DFT results

Calculations on BiSbSeTe2 in P2/m, No. 10 (+1.5% [010] uniaxial strain, lateral dimensions fixed) with PET-OMAD-S+D3(BJ) (machine-learned potential) (remark: without LO-TO splitting) yield a highest Γ-point phonon frequency of 161 cm⁻¹.
Calculations on AuCaSi in P4/nmm, No. 129 with GGA-PBEsol yield a B_0 of 67 GPa.
Calculations on AlGa5N2As4 in P3m1, No. 156 with PET-OMat-S (machine-learned potential) yield a formation enthalpy of -0.14 eV per atom.
Calculations on NbNi2 in Immm with r2SCAN+SOC yield a near-Fermi-level density of states (DOS, window half-width ≈ 0.2 eV) of 0.690 states/eV per atom.